r²SCAN predicts that Co$_{2}$Y$_{2}$Si (No. 15) has an electric field gradient (EFG) V$_{zz}$ at silicon nuclei of -2.03 ×10²¹ V/m² and an asymmetry parameter of the electric field gradient at Si of 0.37.